DFT results

compound & space group & theory & calculated band gap [eV] \\
\hline
Na$_4$U$_3$MoN$_8$ & No. 166 & DFT-HSE06 & 1.5 \\
BaRuPoO$_6$ & No. 149 & DFT-HSE06 & 1.6 \\